Within AM05, CoHgF2 [R-3m] (spins up-up-down-down) is found to have a net moment of 0.00 μB per atom.
MnPdPtNi [Pmmm] was studied in DFT (PBEsol) (remark: doubtful), where its net moment equals 1.16 μB per atom.
Within DFT (r2SCAN), Ti2CrCoPt2Al2 [P-4m2] (remark: doubtful) is found to have a net moment of 0.12 μB per atom.
Within DFT (r2SCAN), Nd2Cu2Cd [Immm] is found to have a net moment of 1.45 μB per atom.
CoNi12Cu3 [P4/mmm] was studied in vdW-DF2, where its net moment equals 0.50 μB per atom.
Within PBEsol+U, CsPrS2 [R-3m] (remark: doubtful: the smearing may have much effect on the result) is found to have a net moment of 0.49 μB per atom.
CaFeOTe [P21/m] (-1% biaxial strain in the (001) plane) was studied in B3PW91, where its net moment equals 0.00 μB per atom.
PbMnWO6 [P312] (spins parallel) was studied in vdW-DF2, where its net moment equals 0.33 μB per atom.
Within TM, Co7Pd [P-6m2] (-0.5% biaxial strain in the (10-10) plane) is found to have a net moment of 1.49 μB per atom.
Within DFT (r2SCAN), FeCoPt2 [Pmmm] is found to have a net moment of 1.48 μB per atom.
Within AM05, FeAg3F7 [Cmmm] is found to have a net moment of 0.37 μB per atom.
TiCoIrPt [P4222] was studied in DFT (PBEsol), where its net moment equals 0.38 μB per atom.